{"compound": "fragmentation of surface-bound Mo(HCl)NCl₂ into surface-bound MoNCl₂ and HCl on the (001) face of beta-Mo₂N terminated by molybdenum and nitrogen", "method": "RPBE//rev-vdW-DF2", "remark": "this method puts whole depositions too far uphill; a bond is so stretched that an adsorbate may be little more than its pieces", "reaction energy (each species adsorbed separately) [eV]": -0.12}